DFT results

GeSb2Te4 in R3m by rev-vdW-DF2 => energy relative to the I-4m2 phase -135.2 meV/atom
zinc-blende GeSi by rVV10 (remark: doubtful: it includes the strain energy of another functional's geometry) => energy relative to the I-4m2 phase -383.5 meV/atom
zinc-blende GeSn by PBEsol => energy relative to the I-4m2 phase -72.13 meV/atom
PbSi in P6_3mc by LDA (VWN) (remark: doubtful: it includes the strain energy of another functional's geometry) => energy relative to the I-4m2 phase -32.30 meV/atom
alpha-cristobalite O2Si by SevenNet-l3i5 (machine-learned potential) => energy relative to the I-4m2 phase -28.10 meV/atom
GaSi in Fm-3m by PW91 (remark: doubtful: it includes the strain energy of another functional's geometry) => energy relative to the I-4m2 phase 42.90 meV/atom
GeS4Sb2 in R3m by PET-MAD-S 1.6 (machine-learned potential) (remark: doubtful: it includes the strain energy of another functional's geometry) => energy relative to the I-4m2 phase -55.59 meV/atom
InSi in Fm-3m by PBE (remark: doubtful: it includes the strain energy of another functional's geometry) => energy relative to the I-4m2 phase 1.28 meV/atom